DFT results

Calculations on F11MnNaPb2 (space group C2/m, monoclinic) with r2SCAN+U yield a magnetization M of 0.00 μB per atom.
Calculations on Ba2ScSnO6 (space group Fm-3m) with r2SCAN yield a magnetization M of 0.10 μB per atom.